Calculations on substitutional Cl on the F site (5-fold site) in Rb2CuF5 (P4/mmm) (sublattice concentration 1/20) with r²SCAN+D4 yield a total spin magnetic moment of the cell of 4 Bohr magnetons and a largest atomic spin magnetic moment of 1.188 Bohr magnetons.
Calculations on substitutional Ba on the La site in LaO2 (Immm) (sublattice concentration 1/10) with r²SCAN (remark: doubtful) yield a total spin magnetic moment of the cell of 0.689 Bohr magnetons and a largest atomic spin magnetic moment of 0.053 Bohr magnetons.
Calculations on substitutional S on the Cl site in lithium hexachloroiridate(IV) (Li2IrCl6) (R-3) (16.7% S doping) with HSE06 yield a total spin magnetic moment of the cell of 2 Bohr magnetons and a largest atomic spin magnetic moment of 0.775 Bohr magnetons.
With PBEsol, we obtain for a neutral Sc vacancy in Sc6ReO12 (R-3) (38-atom cell) (remark: doubtful: the cell isn't fully relaxed) a total spin magnetic moment of the cell of 1 Bohr magnetons and a largest atomic spin magnetic moment of 0.249 Bohr magnetons.
With LDA+U, we obtain for a neutral H interstitial in HgMnO3 (R-3) (30-atom cell) a total spin magnetic moment of the cell of 1 Bohr magnetons and a largest atomic spin magnetic moment of 3.725 Bohr magnetons.
Calculations on substitutional S on the As site in chromium diarsenide (CrAs2) (Pnn2) (sublattice concentration 1/24) with HSE06 (remark: doubtful) yield a total spin magnetic moment of the cell of 0.250 Bohr magnetons and a largest atomic spin magnetic moment of 3.057 Bohr magnetons.
With PBEsol, we obtain for substitutional N on the S site (site 2 of 3) in lithium orthothiophosphate (Li3PS4) (Pmn21) (sublattice concentration 1/16) a total spin magnetic moment of the cell of 1 Bohr magnetons and a largest atomic spin magnetic moment of 0.228 Bohr magnetons.
With SCAN+rVV10, we obtain for a neutral S vacancy (site 6 of 7) in ZrSn3S7Se (P1) (calculated in a cell of 24 atoms) (remark: doubtful) a total spin magnetic moment of the cell of 0.125 Bohr magnetons and a largest atomic spin magnetic moment of 0.022 Bohr magnetons.
With r²SCAN, we obtain for In substituting for V in BaVF6 (R-3m) (25% In) a total spin magnetic moment of the cell of 2 Bohr magnetons and a largest atomic spin magnetic moment of 0.597 Bohr magnetons.
With PBEsol, we obtain for substitutional B on the Ge site in scheelite-type zirconium orthogermanate (sublattice concentration 1/8) a total spin magnetic moment of the cell of 1 Bohr magnetons and a largest atomic spin magnetic moment of 0.148 Bohr magnetons.
With LDA, we obtain for substitutional Ba on the K site in KYRuH6 (F-43m) (sublattice concentration 1/8) (remark: doubtful) a total spin magnetic moment of the cell of 0.020 Bohr magnetons and a largest atomic spin magnetic moment of 0.001 Bohr magnetons.
Calculations on substitutional Se on the I site in RbSr2O6I (R-3) (sublattice concentration 1/4) with PBEsol yield a total spin magnetic moment of the cell of 1 Bohr magnetons and a largest atomic spin magnetic moment of 0.149 Bohr magnetons.
With HSE06, we obtain for substitutional Sb on the Sn site (8-fold site) in Sr5Sn3 (Fmmm) (sublattice concentration 1/12) (remark: doubtful) a total spin magnetic moment of the cell of 0.250 Bohr magnetons and a largest atomic spin magnetic moment of 0.004 Bohr magnetons.
With DSH, we obtain for Gd substituting for Sr (4-fold site) in SrHfO3 (Cmcm) (1 in 8) (remark: doubtful) a total spin magnetic moment of the cell of 7 Bohr magnetons and a largest atomic spin magnetic moment of 6.993 Bohr magnetons.
With HSE06, we obtain for substitutional vanadium on the Ta site in double perovskite barium holmium tantalate (sublattice concentration 1/4) a total spin magnetic moment of the cell of 16 Bohr magnetons and a largest atomic spin magnetic moment of 3.946 Bohr magnetons.
With HSE06, we obtain for Cs2TlTiBr6 (I4/mmm) a total spin magnetic moment of the cell of 3 Bohr magnetons and a largest atomic spin magnetic moment of 0.902 Bohr magnetons.